First-principles data

| Formula | Space group | Case | Method | Remark | Result |
|---|---|---|---|---|---|
| trigonal TiSnPt2Se8 | P3m1 | - | rVV10 | - | electronic density of states near the Fermi level (within about 0.4 eV) 0.305 states/eV per atom |
| Sr6InAl | I4/mmm | (100) surface, 11.4 Å film | DFT (r2SCAN) | - | surface energy σ 0.45 J m⁻² |
| SrTaNiAs2 | F222 | - | hybrid DFT (HSE06) | - | incompressibility 77 GPa |
| Ti6CrMnIr4 | Amm2 | - | DFT (r2SCAN) | - | electronic density of states near the Fermi level (within about 0.4 eV) 0.441 states/eV per atom; excess enthalpy over a mechanical mixture of Cmmm Ti6CrMn5 and Cmmm Ti6CrIr5 -83.34 meV atom⁻¹ |
| Mn4CoAl5 | P4/mmm | (110) surface, 7.8 Å film | r2SCAN+rVV10 | - | electronic density of states near the Fermi level (within about 0.2 eV) 0.519 states/eV per atom; maximum spin magnetic moment on a single atom 3.827 μB |
| ZrW2O8 | C2/c | - | DFT (r2SCAN) | - | mean separation ⟨d⟩ between tungsten and its 5 closest neighbors 1.896 Å |
| monoclinic Ag2CdSiSSe3 | Cm | - | MS0 | doubtful: it includes the strain energy of another functional's geometry | E_form -0.36 eV atom⁻¹ |
| MgSeO4 | I-4 | (100) surface, 13.5 Å film | MACE-MPA-0 (machine-learned potential) | - | surface energy σ 0.37 J m⁻² |
| rhombohedral LaPd2Ga | R-3m | In(Ga) defect, 1 in 8 | hybrid DFT (HSE06) | - | electronic density of states near the Fermi level (within about 0.4 eV) 0.435 states/eV per atom |
| monoclinic Zn3Ta2O8 | C2/c | Pd(Ta) defect, 1 in 4 | mBEEF | - | total magnetization of the cell 1 μB; maximum spin magnetic moment on a single atom 0.450 μB |
| LaPdIn4Ga2 | P4/mmm | neutral H interstitial, 32-atom cell | DFT (r2SCAN) | - | electronic density of states near the Fermi level (within about 0.4 eV) 0.285 states/eV per atom |
| L12 Ni3Sn | Pm-3m | Cr substituting for Sn, 1 in 8 | DFT (PBEsol) | - | substitution energy 1.22 eV |
| orthorhombic AcBr2I (110) surface | Cmcm | 8.9 Å film | HISS | - | calculated energy band gap 4.21 eV |
| tetragonal CaTiIr2Ge | I-4m2 | - | hybrid DFT (HSE06) | - | electronic density of states near the Fermi level (within about 0.2 eV) 0.470 states/eV per atom |
| Al | - | slab model of the (001) surface, about 12 Å thick, with Nb for the outermost Al | DFT (PBEsol) | - | WF 5.06 eV |
| tetragonal MoCu5 (110) surface | P4/mmm | 5.4 Å film | MACE-MPA-0 (machine-learned potential) | - | surface energy σ 1.61 J m⁻² |